- hydrogenated amorphous silicon, with 10% H (modelled as H12Si108), one CO2 molecule, at one cell's lowest site, centred 2.16 Å from the nearest atom of the undisturbed glass, closest contact C to H 2.29 Å: r2SCAN on r2SCAN+rVV10 geometries (remark: not checked against measurements; a learned potential made the glass; for the intact gas, which may also react with the glass) gas insertion energy E_ins (w.r.t. the free gas, negative for binding) 0.20 eV
- excess Ru atom in non-crystalline Ta₂O₅, charge 0, mean over cells' lowest sites: PBEsol on r2SCAN geometries (remark: not checked against measurements; a learned potential made the glass) solution energy referenced to bulk Ru 2.46 eV, incorporation energy relative to an isolated Ru atom -5.30 eV
- amorphous organosilicate dielectric (SiCOH) containing one -CH3 group per silicon atom (simulated as Si₂₂C₂₂O₃₃H₆₆), one N2 molecule, at one cell's lowest site, centred 1.13 Å from the nearest atom of the undisturbed glass, closest contact N to H 2.70 Å: PBE0-D3(BJ) on r2SCAN+rVV10 geometries (remark: not checked against measurements; the glass is a bond-switching model) gas insertion energy E_ins (w.r.t. the free gas, negative for binding) -0.20 eV
- excess Sc atom in non-crystalline SiO₂, charge +1, Fermi level at mid-gap, mean over cells' lowest sites: r2SCAN+rVV10 on r2SCAN geometries (remark: not checked against measurements; a learned potential made the glass) solution energy referenced to bulk Sc -1.03 eV, incorporation energy relative to an isolated Sc atom -5.23 eV
- Al in Fm-3m, B trapped at a vacancy, B next to 5 Al, including the vacancy's formation, B taken from α-rhombohedral B: PBEsol on rescaled r2SCAN geometries (remark: not checked against measurements) energy of solution ΔE_sol (ZPE not included) 2.15 eV
- Ta2N in P-31m, F trapped at a vacancy of Ta, F next to 3 Ta and 3 N, including the vacancy's formation, F taken from HF with release of H2, removed Ta referred to the pure element: r2SCAN (remark: not checked against measurements) energy of solution ΔE_sol (ZPE not included) 2.34 eV, dissolution energy including zero-point vibrational energy 2.29 eV
- CuAl2 in I4/mcm, P trapped at a vacancy of Cu, P next to 2 Cu and 8 Al, including the vacancy's formation, P taken from PH3 with release of H2, removed Cu referred to the pure element: r2SCAN (remark: not checked against measurements) energy of solution ΔE_sol (ZPE not included) 1.04 eV, dissolution energy including zero-point vibrational energy 0.84 eV
- TiAlN₂ in I4₁/amd, No. 141, Co incorporated on the Al sublattice, an ordered alloy: optB86b-vdW on r2SCAN geometries (remark: not checked against measurements) defect formation energy of dissolved Co, chemical potentials fixed by bulk Co and bulk Al 2.49 eV
- TiN in Fm3̄m, No. 225, Mn incorporated on the Ti sublattice: r2SCAN (remark: not checked against measurements) defect formation energy of dissolved Mn, chemical potentials fixed by bulk Mn and bulk Ti 2.85 eV
- Ru in P6₃/mmc, No. 194, Ni substitutional: r2SCAN (remark: not checked against measurements) solution energy of Ni relative to bulk Ni 0.49 eV
- Ta₂C in P3̄m1, No. 164, Cu incorporated on the C sublattice: optB86b-vdW on r2SCAN geometries (remark: not checked against measurements) solution energy of Cu relative to bulk Cu and diamond 5.79 eV
- Nb₄N₃ in I4/mmm, No. 139, Cu incorporated on the Nb sublattice, the lowest of the inequivalent sites: r2SCAN (remark: not checked against measurements) defect formation energy of dissolved Cu, chemical potentials fixed by bulk Cu and bulk Nb 2.38 eV
- V₂AlC in P6₃/mmc, No. 194, Cu incorporated on the C sublattice: RPBE on r2SCAN geometries (remark: not checked against measurements) solution energy of Cu relative to bulk Cu and diamond 5.68 eV
- an extra Ru atom in amorphous HfSiO4, charge -1, Fermi level at mid-gap, mean over cells' lowest sites: PBEsol on r2SCAN geometries (remark: not checked against measurements; a learned potential made the glass) solution energy referenced to bulk Ru 4.77 eV, incorporation energy relative to an isolated Ru atom -2.99 eV
- borophosphosilicate glass with three B and two P to 14 Si (modelled as Si28B6P4O75), one Cl2 molecule, at one cell's lowest site, centred 2.73 Å from the nearest atom of the undisturbed glass, closest contact Cl to O 2.93 Å: r2SCAN on r2SCAN+rVV10 geometries (remark: not checked against measurements; the glass is a bond-switching model) gas insertion energy E_ins (w.r.t. the free gas, negative for binding) 0.01 eV
- excess In atom in non-crystalline Si₂N₂O, charge +3, Fermi level at mid-gap, mean over cells' lowest sites: r2SCAN+rVV10 on r2SCAN geometries (remark: not checked against measurements; a learned potential made the glass; the guest binds to a flaw of the glass in some cells) solution energy referenced to bulk In 5.15 eV, incorporation energy relative to an isolated In atom 2.50 eV
- Si₄O₅N₂ glass, one Ne atom, at one cell's lowest site, centred 2.79 Å from the nearest atom of the undisturbed glass, closest contact Ne to O 2.82 Å: r2SCAN on r2SCAN+rVV10 geometries (remark: not checked against measurements; a learned potential made the glass) gas insertion energy E_ins (w.r.t. the free gas, negative for binding) -0.04 eV
- excess Ru atom in non-crystalline Zr₂Al₂O₇, charge +4, Fermi level at mid-gap, mean over cells' lowest sites: DD-PBE0 on r2SCAN geometries (remark: not checked against measurements; a learned potential made the glass) incorporation energy relative to an isolated Ru atom -2.35 eV
- an extra Ga atom in hydrogenated amorphous silicon carbide (SiC:H) with 42% H, charge 0, mean over cells' lowest sites: r2SCAN (remark: not checked against measurements; the glass is a bond-switching model) solution energy referenced to bulk Ga 1.80 eV, incorporation energy relative to an isolated Ga atom -1.04 eV
- H-free amorphous silicon oxycarbide with 9 at.% C (Si₄₂C₁₀O₆₄ model), one H2 molecule, at one cell's lowest site, centred 2.94 Å from the nearest atom of the undisturbed glass, closest contact H to O 2.59 Å: PBE0-D3(BJ) on r2SCAN+rVV10 geometries (remark: not checked against measurements; the glass is a bond-switching model) gas insertion energy E_ins (w.r.t. the free gas, negative for binding) -0.15 eV
- one Cu interstitial in phosphorus-doped silica glass with one P per eight Si, charge 0, mean over cells' lowest sites: PBEsol on r2SCAN geometries (remark: not checked against measurements; the glass is a bond-switching model) solution energy referenced to bulk Cu 3.07 eV, incorporation energy relative to an isolated Cu atom -1.00 eV
- PtAl2 in Fm-3m, C trapped at a vacancy of Pt, C next to 8 Al, including the vacancy's formation, C taken from CH4 with release of H2, removed Pt referred to the pure element: r2SCAN (remark: not checked against measurements) energy of solution ΔE_sol (ZPE not included) 5.22 eV, dissolution energy including zero-point vibrational energy 4.58 eV
- amorphous SiBCN with 8 at.% H (Si₂₈B₂₄N₅₄C₈H₁₀ model), one NH3 molecule, at one cell's lowest site, centred 1.83 Å from the nearest atom of the undisturbed glass, closest contact N to Si 1.88 Å: r2SCAN+rVV10 (remark: not checked against measurements; the glass is a bond-switching model; bonds of the glass change; for the intact gas, which may also react with the glass; counted from a lower form of the glass) gas insertion energy E_ins (w.r.t. the free gas, negative for binding) -2.51 eV, zero-point vibrational energy (ZPVE) correction to the solution energy 0.15 eV
- TiSi₂ in Fddd, No. 70, Pd incorporated on the Ti sublattice, rich limits set by the pure elements or spontaneous vacancies, ignoring other compounds: RPBE on r2SCAN geometries (remark: not checked against measurements) heat of solution of bulk palladium at the Ti-rich limit 1.49 eV, heat of solution of bulk palladium at the Si-rich limit -0.06 eV
- an extra Cu atom in amorphous Hf2Si2O5N2, charge +1, Fermi level at mid-gap, mean over cells' lowest sites: HSE06 on r2SCAN geometries (remark: not checked against measurements; a learned potential made the glass) incorporation energy relative to an isolated Cu atom -2.25 eV
- amorphous SiO2, one He atom, at one cell's lowest site, centred 3.03 Å from the nearest atom of the undisturbed glass, closest contact He to O 3.04 Å: rev-vdW-DF2 on r2SCAN+rVV10 geometries (remark: not checked against measurements; a learned potential made the glass) gas insertion energy E_ins (w.r.t. the free gas, negative for binding) -0.05 eV
- Si₂₇C₁₈O₄₅H₅₄ model of porous organosilicate glass (SiCOH) with two methyls for every three silicon atoms, one HCl molecule, at one cell's lowest site, centred 2.91 Å from the nearest atom of the undisturbed glass, closest contact H to O 1.86 Å: r2SCAN on r2SCAN+rVV10 geometries (remark: not checked against measurements; the glass is a bond-switching model) gas insertion energy E_ins (w.r.t. the free gas, negative for binding) -0.28 eV
- Pb interstitial in hydrogenated amorphous silicon carbonitride (a-SiCN:H, 39 at.% H), charge 0, mean over cells' lowest sites: PBEsol on r2SCAN geometries (remark: not checked against measurements; the glass is a bond-switching model) solution energy referenced to bulk Pb 1.41 eV, incorporation energy relative to an isolated Pb atom -1.94 eV
- excess Cu atom in non-crystalline TiSi₂O₆, charge +2, Fermi level at mid-gap, mean over cells' lowest sites: HSE06 on r2SCAN geometries (remark: not checked against measurements; a learned potential made the glass) incorporation energy relative to an isolated Cu atom -2.19 eV
- NbAl3 in I4/mmm, H trapped at a vacancy of Nb, H next to 4 Al, including the vacancy's formation, H taken from H2 gas, removed Nb referred to the pure element: RPBE on rescaled r2SCAN geometries (remark: not checked against measurements) energy of solution ΔE_sol (ZPE not included) 2.79 eV, dissolution energy with r2SCAN zero-point correction 2.78 eV
- Ir in Fm-3m, interstitial N, most stable site, N next to 4 Ir, N taken from N2 gas: PBEsol on rescaled r2SCAN geometries (remark: the same calculation in r2SCAN missed its lab check on heats of solution) energy of solution ΔE_sol (ZPE not included) 2.85 eV, dissolution energy with r2SCAN zero-point correction 2.91 eV
- NiAl in Pm3̄m, No. 221, Ti incorporated on the Al sublattice, rich limits set by the pure elements or spontaneous vacancies, ignoring other compounds: optB86b-vdW on r2SCAN geometries (remark: not checked against measurements) heat of solution of bulk titanium at the Ni-rich limit -0.95 eV, heat of solution of bulk titanium at the Al-rich limit 0.11 eV